Calculated properties

compound & symmetry & theory & remark & highest Γ-point phonon frequency [1/cm] \\
\hline
monoclinic C5H10ErNO8 & P21 & r2SCAN+rVV10 & without LO-TO splitting & 3258 \\
LaVO3 & Imma & r2SCAN+U & has imaginary modes; without LO-TO splitting & 685 \\
Ba2YBiO6 & Pn-3 & DFT-r2SCAN & has imaginary modes; without LO-TO splitting & 706 \\
MnAl2SeS3 & P1 & DFT-r2SCAN & without LO-TO splitting & 436 \\